Calculated properties

[DFT (LDA)] LaOs [P63/mmc]: atomic volume = 24.7 Å3/atom